DFT results

We ran ωB97M-V//PBE0-D3(BJ) on gaseous Co(hfac)2 (hfac: hexafluoroacetylacetonato) and found that its spin multiplicity of the ground state is 4.
We ran HISS on Sb on Al's site in alpha-Al2O3 [R-3c] (net spin 0 μB at charge +2 and 1 μB at charge +1) (remark: one charge is never the lowest (negative U); such values missed their lab check) and found that its Franck–Condon energy EFC in final charge state +2, from the ground-state geometry of initial charge state +1 is 2.05 eV, its Huang–Rhys factor S for relaxation in charge state +2 from the geometry of charge state +1 is 35, its effective phonon energy ħΩ in charge state +2, along the +2/+1 configuration coordinate is 53 meV, its Franck–Condon energy EFC in final charge state +1, from the ground-state geometry of initial charge state +2 is 2.18 eV, its Huang–Rhys factor S for relaxation in charge state +1 from the geometry of charge state +2 is 37 and its effective phonon energy ħΩ in charge state +1, along the +2/+1 configuration coordinate is 53 meV.
When Pd5HgAs [P4/mmm] (relaxed using the r2SCAN functional) is calculated with LAK + Boltzmann transport with a constant mean free path (remark: not checked against measurements), the orbital MR (B ⊥ I, Bλ = 100 T nm, three-axis average) is 1.8 %, the orbital MR (B ⊥ I, Bλ = 1000 T nm, three-axis average) is 43 %, the ordinary (orbital) longitudinal magnetoresistance averaged over three axes at a field–mean-free-path product of 100 T nm is 0.76 % and the ordinary (orbital) longitudinal magnetoresistance averaged over three axes at a field–mean-free-path product of 1000 T nm is 17 %.
We ran r2SCAN+rVV10//PBE0-D3(BJ) on the gas-phase reaction SiBr2(CH3)2 → C2H6 + SiBr2 (remark: not checked against measurements) and found that its enthalpy of reaction at 298 K is 220.6 kJ/mol.
We ran r2SCAN+rVV10 on the reaction O-H* + HfCl4 → O-HfCl3* + HCl at a full inhibitor layer of trimethoxy(propyl)silane (bound by Si(nPr)(OMe)3 + H* → SiC5H13O2* + CH4O; 2.8 per nm²), less one molecule per cell, on amorphous SiO2 with 4.1 OH per 100 Å² of surface (surface cell area 1.45 nm²) (remark: not checked against measurements; an unconfirmed saddle; one patch of a glass that a learned potential made; the slab has a lower form) and found that its ETS relative to the separated reactants is -0.81 eV, its activation energy from the adsorbed state is 0.46 eV and its ETS(inhibited) − ETS(uninhibited), each at its best site is -0.08 eV.
When C migration by the vacancy mechanism in diamond cubic Si [Fd-3m] (path: the lowest for long-range travel, on Si's site, paired with a vacancy of Si, charge 0) is calculated with DD-r2SCAN (remark: a change of spin could lower the barrier; a rival form or path lies close; the same calculation in r2SCAN missed its lab check), the migration volume ΔVm = ∂Em/∂P is 3.0 Å^3, the biaxial strain sensitivity of the activation energy for migration, (001) plane, tension positive, signed minimum over orientations is -139 meV/%, the strain derivative of the migration barrier for biaxial strain in the (001) plane (tensile positive), maximum over orientations is 51 meV/%, the lowest (signed) strain coefficient of the migration energy among orientations, under uniaxial tension along [110] is -156 meV/% and the maximum strain derivative of the migration barrier over orientations, uniaxial stress along [110] (tensile strain positive) is 45 meV/%.
When a N_O center in hafnium orthosilicate (HfSiO4) [I4_1/amd] (charge +2, spin 1/2, about C1 symmetry, nucleus: Hf with 8 O at 2.03 to 2.49 Å, 3.4 Å from the atom with the most spin) is calculated with HSE (remark: a lower, rearranged state exists; the isotropic part lacks core polarization), the isotropic component of the ¹⁷⁷Hf hyperfine tensor is 5.31 MHz and the axial hyperfine constant b of hafnium-177 with A∥ = a + 2b is 1.02 MHz.
When a neutral B atom interacting with a neutral Ba atom in vacuum (lowest electronic state identified) is calculated with scalar-relativistic r2SCAN, the energy spacing of the two most stable electronic configurations identified at an interatomic distance of 1.4 Å is 0.14 eV, the energy spacing of the two most stable electronic configurations identified at an interatomic distance of 1.5 Å is 0.49 eV, the energy spacing of the two most stable electronic configurations identified at an interatomic distance of 1.6 Å is 0.76 eV, the energy spacing of the two most stable electronic configurations identified at an interatomic distance of 1.8 Å is 0.30 eV, the energy spacing of the two most stable electronic configurations identified at an interatomic distance of 2 Å is 0.12 eV and the energy spacing of the two most stable electronic configurations identified at an interatomic distance of 2.2 Å is 0.55 eV.
When the surface reaction CH3CHCH_ads → CH3CCH_ads + H_ads on single-crystal Ir(111) is calculated with harmonic transition-state theory on RPBE//rev-vdW-DF2, the log10 of the forward rate constant in s⁻¹ at 200 °C is 10.4, the log10 of the forward rate constant in s⁻¹ at 300 °C is 10.8, the log10 of the forward rate constant in s⁻¹ at 400 °C is 11.2 and the log₁₀(k_−1/s⁻¹), reverse step, per site with θ = 1 for each reacting adsorbate, T = 300 °C is 5.8.
We ran RPBE on r2SCAN geometries on Zn migration by the vacancy mechanism in HfN [Fm-3m] (on Hf's site, paired with a vacancy of Hf, rich limits set by the pure elements or spontaneous vacancies, ignoring other compounds) (remark: the same calculation in r2SCAN missed its lab check; diffusion in real samples may be far faster) and found that its Q with thermal equilibrium vacancies (Hf-rich limit) is 4.18 eV and its Q with thermal equilibrium vacancies (N-rich limit) is 3.42 eV.
We ran transition-state theory on optB88-vdW//r2SCAN+rVV10 (no better than guessing on published processes) on the initial uptake of MoO2Cl2 after the inhibitor butanethiol (100 Pa; a full layer wherever it stays) on bare TiC(100) versus amorphous HfO2 with 6.7 OH per nm² (precursor at 10 Pa) (remark: r2SCAN+rVV10 missed its lab check on sticking probabilities; first steps on ideal surfaces, not a film's selectivity; one patch of a glass that a learned potential made; the limits are for a further step that takes 1 s or no time; this approach missed its lab check on selectivity) and found that its lower limit of log10 of the uptake rate on TiC(100) over that on HfO2 at 250 °C is 0.0 and its upper limit of log10 of the uptake rate on TiC(100) over that on HfO2 at 250 °C is 3.2.
We ran CCSD(T)//PBE0-D3(BJ) on the gas-phase reaction AlH2(hfac) → Al(hfac) + H2 (hfac: hexafluoroacetylacetonate) (remark: not checked against measurements) and found that its enthalpy of reaction at 298 K is 132.0 kJ/mol.
We ran transition-state theory on optB88-vdW//r2SCAN+rVV10 on the reaction Ge2H6 → GeH2(GeH3)* + H* on Si0.5Ge0.5(100)-(2×1) slab with one Cl adsorbed on each atom of the surface dimers (cell footprint 1.22 nm², gas pressure set to 10 Pa) (remark: r2SCAN+rVV10 missed its lab check on sticking probabilities; a lower, reacted state exists; one random arrangement of the alloy; the product can fall back, so it assumes a further step that takes 1 s; with estimated vibrations) and found that its log10 of the net rate per site in s⁻¹ at 150 °C, ignoring competing reactions is -14.7, its log10 of the net rate per site in s⁻¹ at 250 °C, ignoring competing reactions is -14.1, its log10 of the net rate per site in s⁻¹ at 350 °C, ignoring competing reactions is -13.9 and its log10 of the net rate per site in s⁻¹ at 450 °C, ignoring competing reactions is -13.8.
We ran r2SCAN with HSE06 band edges on an Ag_Ta center in B-tantala [C2/c] (remark: less sure for a partly filled d or f shell; the host's gap is unsure) and found that its (-2/-3) CTL above the VBM is 2.17 eV, its (-2/-3) CTL below the CBM is 2.57 eV, its (-3/-4) CTL above the VBM is 3.00 eV and its (-3/-4) CTL below the CBM is 1.74 eV.
We ran HSE06 on r2SCAN geometries on a Zn atom (bonded to 4 O; 3.56 Å from the defect) at interstitial H (charge +1; as a hydroxyl; nearest metals Zn at 2.2 Å, Ga at 2.5 Å, In at 2.7 Å, In at 2.7 Å and In at 2.7 Å) in amorphous In-Ga-Zn-O (In:Ga:Zn = 5:1:3) (remark: such values missed their lab check; a learned potential made the glass; the structure isn't a minimum in HSE06) and found that its ⁶⁷Zn quadrupole coupling C_Q (eQV_zz/h) is 17.7 MHz.
We ran ωB97M-V without VV10//ωB97X-D3(BJ) on gaseous SeBr4 (name: selenium tetrabromide) and found that its magnitude of the dipole moment is 1.11 D.
We ran r²SCAN on an O atom (bonded to 3 In; 3.43 Å from the defect) at interstitial H (charge -1; as a hydroxyl; nearest metals Ga at 2.5 Å, In at 2.7 Å, In at 2.9 Å, In at 2.9 Å and Zn at 3.0 Å) in InGaZnO4 in the amorphous phase (remark: such values missed their lab check; a learned potential made the glass; it may ionize in a larger cell; metals trap two of the electrons, and in HSE06 such forms are almost never as stable as charge +1; includes a lasting rearrangement of the glass) and found that its ¹⁷O quadrupole coupling constant (C_Q) is 4.79 MHz and its electric field gradient asymmetry parameter is 0.77.
When (benzene)(1,3-cyclohexadiene)ruthenium adsorbed on a-Si3N4 with 4.3 NH2/nm² and 4.3 NH/nm² (surface cell area 1.16 nm²) is calculated with optB88-vdW//r2SCAN+rVV10 (remark: not checked against measurements; one patch of a glass that a learned potential made; the slab has a lower form), the adsorption energy for molecular (undissociated) adsorption, negative if favourable is -1.04 eV.
When SiH adsorbed on the Ru(0001) surface precovered with 11.8 × 10^14 O atoms/cm² (supercell area of 1.02 nm²) is calculated with rev-vdW-DF2, the net atoms-in-molecules (AIM) charge of the adsorbate is 0.78 e, the work-function difference between the surface with and without the adsorbate is -0.53 eV and the harmonic ν_max of the adsorbate is 2152 cm^-1.
We ran rev-vdW-DF2 on r2SCAN+rVV10 geometries on a lone Al atom on free-standing graphene with a divacancy edge-decorated by one H per rim atom (4 rim atoms) (remark: not checked against measurements) and found that its out-of-plane migration barrier through the layer from the landing site is 1.74 eV.
When Sn-doped Si3Ge (P-4m2, 1.56% of Ge sites substituted, 1.9×10²⁰ cm⁻³) (chemically ordered alloy, periodic neutral impurities, r2SCAN lattice of the undoped host, spin-orbit coupling neglected) is calculated with LAK on r2SCAN geometries (remark: the same calculation in HSE06 missed its lab check), the theoretical Eg(doped) − Eg(undoped), taken between host-like band edges is -0.009 eV.
We ran r²SCAN on a Zn atom (bonded to 4 O; 2.64 Å from the defect) at an O vacancy (charge +2; the missing O was bonded to 4 Zn; nearest metals Zn at 2.4 Å, Zn at 2.5 Å, Zn at 2.6 Å, Zn at 2.6 Å and Zn at 3.3 Å) in a-InZnO (In:Zn = 1:3) (remark: such values missed their lab check; a learned potential made the glass; includes a lasting rearrangement of the glass; the sign means little, as η is near 1) and found that its ⁶⁷Zn quadrupole coupling C_Q (eQV_zz/h) is -22.5 MHz and its electric field gradient asymmetry parameter is 0.90.
We ran r2SCAN+rVV10//rev-vdW-DF2 on the reaction of adsorbed Mo(OH) with adsorbed H to give adsorbed Mo and adsorbed H2O on the (321) surface of molybdenum (remark: the same calculation in rev-vdW-DF2 missed its lab check; the saddle is only one stage's, and another may be higher; DFT didn't follow the whole path) and found that its activation energy relative to the separately adsorbed reactants is 2.09 eV.
We ran r²SCAN on the Al(210) surface vacancy (fcc) (larger surface supercell with 180 sites in total, non-reconstructed) (remark: not checked against measurements; this ideal face wouldn't be stable in equilibrium) and found that its E^f with respect to bulk is -0.03 eV.